First-principles data

Calculations on Mg₂SnBr₆ (space group C2/m) with PBE+D3(BJ) (remark: without LO-TO splitting) yield a highest Γ-point phonon frequency of 276 cm^-1. With DFT (r2SCAN), we obtain for the NiCoO₂ (11-20) surface (space group R-3m) (thickness t = 5.6 Å) (remark: doubtful: it includes the strain energy of another functional's geometry) a surface energy per unit area of 1.74 J/m^2. With HSE03, we obtain for a neutral vacancy on the Se sublattice (VSe) (site 4 of 5) in Cd₅ZnSSe₅ (space group Pm) (24-atom host supercell) a calculated largest energy gap near the Fermi level of 1.309 eV and a calculated occupied-unoccupied gap of 1.309 eV. With BLYP, we obtain for Rb₂LiRhCl₆ (space group P-3m1) a calculated band gap Eg of 1.72 eV. With DFT (r2SCAN), we obtain for a neutral C interstitial (Cᵢ) in LaY (space group R3m) (24-atom host supercell) a maximum host-atom displacement of 0.136 Å. With DFT (PBE), we obtain for a neutral vacancy on the S sublattice (VS) in MoSBr (space group F-43m) (24-atom host supercell) a calculated largest energy gap near the Fermi level of 0.767 eV and a calculated occupied-unoccupied gap of 0.767 eV. With DFT (PBEsol), we obtain for the BaZnF₄ (110) surface (space group Cmc2₁) (thickness t = 12.1 Å) a conduction band minimum below the vacuum level of 1.60 eV. With DFT (r2SCAN), we obtain for the beta-MoB₂ (11-20) surface (thickness t = 9.1 Å) a calculated band gap Eg of 0.00 eV. When bulk MoB2 (hexagonal, P6/mmm) is measured, the band gap is 0 eV (metallic, no gap). With vdW-DF2, we obtain for TiS₂ (space group P-3m1) (remark: doubtful: the average over energy may be far from the value at the Fermi level itself, and can even change the other way) a DOS within ~0.2 eV of EF of 0.158 states/eV per atom. With DFT (PBEsol), we obtain for the Co₃Au (111) surface (space group Pm-3m) (thickness t = 6.3 Å) a net magnetic moment μ of 1.31 μB per atom. Calculations on the ordered PdGe₀.₅Si₀.₅ (100) surface (space group Pmn2₁) (thickness t = 7.0 Å) with WC yield an E_vac − EF of 4.46 eV. Calculations on La₄Hf₂ZrO₁₂ (space group R-3) with DFT (PBE) (remark: doubtful: it includes the strain energy of another functional's geometry) yield an E_form of -3.54 eV/atom. With DFT (r2SCAN), we obtain for the (110) surface of C (space group Fd-3m) (3.8 Å film, hydrogen-capped) a conduction band minimum below the vacuum level of 0.73 eV. Calculations on a 2D sheet of BP (space group P6₃/mmc) (3 ML) with DFT (LDA) yield a conduction band minimum below the vacuum level of 5.30 eV. Calculations on the (101) surface of MoNi (space group P4/mmm) (12.8 Å film) with vdW-DF-cx (remark: doubtful: it includes the strain energy of another functional's geometry) yield a surface energy per unit area of 2.86 J/m^2. With DFT (PBE), we obtain for the NiAgIn₃ (11-20) surface (space group P3m1) (thickness t = 4.6 Å) an E_vac − EF of 4.11 eV. Calculations on a 2D sheet of alpha-PtO₂ (space group P-3m1) (4 ML) with GLLB-SC yield a hole effective mass mh* harmonically averaged over directions of 1.884 m0. Calculations on the Al₃PAs₂ (11-20) surface (space group P3m1) (thickness t = 8.0 Å) with SevenNet-l3i5 (machine-learned potential) yield a surface energy per unit area of 0.73 J/m^2. With DFT (PBE), we obtain for a substitutional Ga impurity at the Si site (GaSi) in LaRu₃Si₂ (space group P6/mmm) (8.33% Ga substitution) an a of 5.718 Å, a unit-cell edge length c of 3.584 Å, an average bond length at the dopant site (6 nearest neighbors) of 2.563 Å and a lattice volume change on a per-atom basis of 0.291 %. Calculations on the ordered PbSe₀.₅Te₀.₅ (11-20) surface (space group R-3m) (thickness t = 6.6 Å) with BLYP yield a conduction band minimum below the vacuum level of 4.05 eV. With DFT (PBE), we obtain for the Na₄ZrCO₆ (100) surface (space group C2) (thickness t = 14.0 Å) a conduction band minimum below the vacuum level of 1.55 eV. Calculations on B₂NP (space group R3m) with hybrid DFT (HSE06) yield a calculated band gap Eg of 1.00 eV. With RPBE, we obtain for a neutral vacancy on the S sublattice (VS) (site 2 of 4) in HgZnSSe (space group P3m1) (48-atom supercell, referenced to the pure elements) (remark: doubtful: it includes the strain energy of another functional's geometry) a defect formation energy of 1.28 eV. With PBE+D3(BJ), we obtain for a neutral vacancy on the S sublattice (VS) (2-fold site) in ordered P₂S₁.₅Se₁.₅ (space group Cm) (30-atom supercell, referenced to the pure elements) a defect formation energy of 1.80 eV. With DFT (PBEsol), we obtain for the ordered W₀.₅Mo₀.₅Si₂ (100) surface (space group C2/m) (thickness t = 3.9 Å) a surface energy per unit area of 2.65 J/m^2. With rVV10, we obtain for a 2D sheet of MnSb₂F₁₂ (space group P-1) (1L) a calculated band gap Eg of 1.30 eV. With MACE-MPA-0 (machine-learned potential), we obtain for a neutral Au vacancy in SrAu2O4 (space group I41/a) (28-atom cell, from the pure elements) a defect formation energy of 3.46 eV. Calculations on InGa₂AlAs₄ (space group Cm) with DFT (r2SCAN) yield an E_form of -0.47 eV/atom. Calculations on the (100) surface of HfZrTi2O8 (space group I-4m2) (3.4 Å film) with DFT (PBE) yield a calculated band gap Eg of 3.26 eV. Calculations on a 2D sheet of PbIBr with PET-OMat-S (machine-learned potential) (remark: doubtful: the cell and its end members may not have kept one structure) yield an E_mix (reference: PbI₂ and PbBr₂ sheets of the same type) of 2.164 meV/atom. Calculations on the (110) surface of TiAgAl2 (space group P4/mmm) (8.1 Å film) with DFT (PBEsol) yield an E_vac − EF of 4.34 eV. With MACE-MPA-0 (machine-learned potential), we obtain for the Ni₂CuSn (001) surface (space group Cmcm) (thickness t = 4.3 Å) a surface energy per unit area of 1.09 J/m^2.